Calculated properties

Crystal & System & Functional & Remark & Result \\
\hline
the reaction CCHN* → CHC* + N* on Co/Si-terminated CoSi2(110) & - & harmonic transition-state theory on r²SCAN+rVV10//rev-vdW-DF2 & the same calculation in rev-vdW-DF2 missed its lab check on barriers & base-10 logarithm of the forward reaction rate constant in s⁻¹ at 200 °C 3.6; base-10 logarithm of the forward reaction rate constant in s⁻¹ at 300 °C 5.3; base-10 logarithm of the forward reaction rate constant in s⁻¹ at 400 °C 6.5; log10 of the reverse rate constant in s⁻¹ at 300 °C, per site at unit coverages 8.2 \\
reaction Rh(MeCp)(chd)* → Rh(MeCp)* + chd* on Rh(100) & chd: 1,3-cyclohexadiene & harmonic transition-state theory on rev-vdW-DF2 & this method missed its lab check on barriers; an adsorbed state has a lower form, perhaps behind a barrier; the path may rise further; only an estimate, as no saddle converged & base-10 logarithm of the forward reaction rate constant in s⁻¹ at 200 °C 7.3; base-10 logarithm of the forward reaction rate constant in s⁻¹ at 300 °C 8.2; base-10 logarithm of the forward reaction rate constant in s⁻¹ at 400 °C 8.8 \\
the reaction Al(C2H5)3* → Al(C2H5)2* + C2H5* on Al/Rh-terminated RhAl(110) precovered with 9.9 F per nm² & 1.01 nm² cell & harmonic transition-state theory on optB88-vdW//rev-vdW-DF2 & the same calculation in rev-vdW-DF2 missed its lab check on clean surfaces' barriers; the surface itself rearranges; the layer rearranges into a lower form than its reference; it may split as it lands; the layer has a lower arrangement that the search missed; counts from the reactant's rearranged layer; the top may be too high, as its layer is in a higher form than the reactant's; the search may have missed a lower arrangement of the layer; may include a further rebuilding of the surface; may be too fast, as any rise to the separated fragments isn't counted & base-10 logarithm of the forward reaction rate constant in s⁻¹ at 200 °C 11.5; base-10 logarithm of the forward reaction rate constant in s⁻¹ at 300 °C 11.7; base-10 logarithm of the forward reaction rate constant in s⁻¹ at 400 °C 11.8 \\
reaction Ru(dmpd)2* + O* → Ru(dmpd)* + CH3C(CH2)CHC(CH3)CH2O* on Ru(0001) & dmpd: 2,4-dimethylpentadienyl & harmonic transition-state theory on r²SCAN+rVV10//rev-vdW-DF2 & the same calculation in rev-vdW-DF2 missed its lab check on barriers; the path may rise further; only an estimate, as no saddle converged & lg(k$_{f}$/s⁻¹) at 200 °C, site-normalised, unit coverages 10.3; lg(k$_{f}$/s⁻¹) at 300 °C, site-normalised, unit coverages 10.5; lg(k$_{f}$/s⁻¹) at 400 °C, site-normalised, unit coverages 10.6; log10 of the reverse rate constant in s⁻¹ at 300 °C, per site at unit coverages -7.0 \\
the reaction MoO(OH)Cl2* → MoO2Cl2* + H* on Si-terminated Mo5Si3(110) & - & harmonic transition-state theory on optB88-vdW//rev-vdW-DF2 & the same calculation in rev-vdW-DF2 missed its lab check on barriers; a bond is so stretched that an adsorbate may be little more than its pieces & base-10 logarithm of the forward reaction rate constant in s⁻¹ at 200 °C -0.6; base-10 logarithm of the forward reaction rate constant in s⁻¹ at 300 °C 1.9; base-10 logarithm of the forward reaction rate constant in s⁻¹ at 400 °C 3.6 \\
MoSi$_{2}$(110) surface step SiClF$_{2}$(a) → SiF$_{2}$(a) + Cl(a) (tetragonal phase, Mo/Si-terminated) & - & harmonic transition-state theory on r²SCAN+rVV10//rev-vdW-DF2 & the same calculation in rev-vdW-DF2 missed its lab check on barriers & base-10 logarithm of the forward reaction rate constant in s⁻¹ at 200 °C 12.0; base-10 logarithm of the forward reaction rate constant in s⁻¹ at 300 °C 12.2; base-10 logarithm of the forward reaction rate constant in s⁻¹ at 400 °C 12.3; log10 of the reverse rate constant in s⁻¹ at 300 °C, per site at unit coverages 12.1 \\
the reaction SiHCl3* → SiCl3* + H* on Co/Si-terminated CoSi(100) precovered with 8.5 Cl per nm² & 1.17 nm² cell & harmonic transition-state theory on RPBE//rev-vdW-DF2 & the surface itself rearranges; the layer rearranges into a higher form than its reference, and a lower one may exist; may be too fast, as any rise to the separated fragments isn't counted; the reactant is unbound in this method, so this means little & base-10 logarithm of the forward reaction rate constant in s⁻¹ at 200 °C -25.7; base-10 logarithm of the forward reaction rate constant in s⁻¹ at 300 °C -19.1; base-10 logarithm of the forward reaction rate constant in s⁻¹ at 400 °C -14.5 \\
the reaction Ti(N(CH3)2)4* + H* → Ti(N(CH3)2)3* + HN(CH3)2* on Si/Ti-terminated Ti5Si3(0001) & - & harmonic transition-state theory on r²SCAN+rVV10//rev-vdW-DF2 & the same calculation in rev-vdW-DF2 missed its lab check on barriers; run without spin, with rev-vdW-DF2's change with spin added; the program warned about an electronic state; an H atom lies under the surface at this top, so a lower path may exist; a much lower path may exist; only an estimate, as no saddle converged & lg(k$_{f}$/s⁻¹) at 200 °C, site-normalised, unit coverages -7.3; lg(k$_{f}$/s⁻¹) at 300 °C, site-normalised, unit coverages -3.6; lg(k$_{f}$/s⁻¹) at 400 °C, site-normalised, unit coverages -1.1; log10 of the reverse rate constant in s⁻¹ at 300 °C, per site at unit coverages 1.0 \\
reaction Ni(tmeda)Cl* → NiCl* + tmeda* on Ni(111) & tmeda: tetramethylethylenediamine & harmonic transition-state theory on rev-vdW-DF2 & this method missed its lab check on barriers; only an estimate, as no saddle converged & base-10 logarithm of the forward reaction rate constant in s⁻¹ at 200 °C -0.2; base-10 logarithm of the forward reaction rate constant in s⁻¹ at 300 °C 2.1; base-10 logarithm of the forward reaction rate constant in s⁻¹ at 400 °C 3.7; log10 of the reverse rate constant in s⁻¹ at 300 °C, per site at unit coverages 9.0 \\
the reaction Ni(CH2CHCH2)2* → Ni(CH2CHCH2)(CH2CHCH)* + H* on Al-terminated Ni2Al3(10-11) & - & harmonic transition-state theory on optB88-vdW//rev-vdW-DF2 & the same calculation in rev-vdW-DF2 missed its lab check on barriers & base-10 logarithm of the forward reaction rate constant in s⁻¹ at 200 °C 5.7; base-10 logarithm of the forward reaction rate constant in s⁻¹ at 300 °C 6.9; base-10 logarithm of the forward reaction rate constant in s⁻¹ at 400 °C 7.8; log10 of the reverse rate constant in s⁻¹ at 300 °C, per site at unit coverages 1.0; log10 of the reactive sticking coefficient at 300 °C 0.0 \\
surface reaction CH$_{3}$C(C)CH$_{3}$_ads → CH$_{3}$C(C)CH$_{2}$_ads + H_ads on RuAl(110), Al/Ru termination & - & harmonic transition-state theory on rev-vdW-DF2 & this method missed its lab check on barriers & base-10 logarithm of the forward reaction rate constant in s⁻¹ at 200 °C 6.6; base-10 logarithm of the forward reaction rate constant in s⁻¹ at 300 °C 7.6; base-10 logarithm of the forward reaction rate constant in s⁻¹ at 400 °C 8.3; log10 of the reverse rate constant in s⁻¹ at 300 °C, per site at unit coverages 4.6 \\
TiF$_{4}$* → TiF$_{3}$* + F* on the Al-terminated Al$_{3}$Ti(110) surface with 3.6 CH$_{3}$CH(CH$_{2}$)CH$_{3}$/nm² preadsorbed & 1.4 nm² cell & harmonic transition-state theory on r²SCAN+rVV10//rev-vdW-DF2 & the same calculation in rev-vdW-DF2 missed its lab check on clean surfaces' barriers; the saddle has no imaginary mode on a rigid slab; the layer rearranges into a higher form than its reference, and a lower one may exist; may be too fast, as any rise to the separated fragments isn't counted & base-10 logarithm of the forward reaction rate constant in s⁻¹ at 200 °C 4.0; base-10 logarithm of the forward reaction rate constant in s⁻¹ at 300 °C 5.5; base-10 logarithm of the forward reaction rate constant in s⁻¹ at 400 °C 6.7; log10 γ (reaction probability per gas-phase collision with the surface, no blocking by the layer, 300 °C) 0.0 \\
the reaction Ir(EtCp)(chd)* → Ir(chd)* + (EtCp)* on Ir(111) precovered with 7.4 O per nm² & 1.61 nm² cell, chd: 1,3-cyclohexadiene & harmonic transition-state theory on RPBE//rev-vdW-DF2 & includes a transfer of charge that depends on the cell, and is probably overstated; an adsorbed state may be short-lived; only an estimate, as no saddle converged; may be too fast, as any rise to the separated fragments isn't counted; the reactant is unbound in this method, so this means little & base-10 logarithm of the forward reaction rate constant in s⁻¹ at 200 °C -7.6; base-10 logarithm of the forward reaction rate constant in s⁻¹ at 300 °C -4.3; base-10 logarithm of the forward reaction rate constant in s⁻¹ at 400 °C -2.0 \\
the reaction Cu(dmap)2* → Cu(dmap)* + dmap* on Al/Cu-terminated η2-CuAl(001) (axes b < c < a) & dmap: 1-dimethylamino-2-propoxide & harmonic transition-state theory on optB88-vdW//rev-vdW-DF2 & the same calculation in rev-vdW-DF2 missed its lab check on barriers; the saddle has no imaginary mode on a rigid slab; it probably has a faster way to split & base-10 logarithm of the forward reaction rate constant in s⁻¹ at 200 °C 8.0; base-10 logarithm of the forward reaction rate constant in s⁻¹ at 300 °C 9.1; base-10 logarithm of the forward reaction rate constant in s⁻¹ at 400 °C 9.9; log10 of the reverse rate constant in s⁻¹ at 300 °C, per site at unit coverages 2.7; log10 of the reactive sticking coefficient at 300 °C 0.0 \\
the reaction SiOCH3* → CH3O* + Si* on Si-terminated ZrSi2(021) (axes c < a < b) & - & harmonic transition-state theory on optB88-vdW//rev-vdW-DF2 & the same calculation in rev-vdW-DF2 missed its lab check on barriers & base-10 logarithm of the forward reaction rate constant in s⁻¹ at 200 °C 1.6; base-10 logarithm of the forward reaction rate constant in s⁻¹ at 300 °C 3.3; base-10 logarithm of the forward reaction rate constant in s⁻¹ at 400 °C 4.6; log10 of the reverse rate constant in s⁻¹ at 300 °C, per site at unit coverages -0.4 \\
elementary step CpH* → (Cp)* + H* on the Al termination of NiAl(100) & - & harmonic transition-state theory on rev-vdW-DF2 & this method missed its lab check on barriers & base-10 logarithm of the forward reaction rate constant in s⁻¹ at 200 °C 2.8; base-10 logarithm of the forward reaction rate constant in s⁻¹ at 300 °C 4.8; base-10 logarithm of the forward reaction rate constant in s⁻¹ at 400 °C 6.2; log10 of the reverse rate constant in s⁻¹ at 300 °C, per site at unit coverages 2.0; log10 of the reactive sticking coefficient at 300 °C 0.0 \\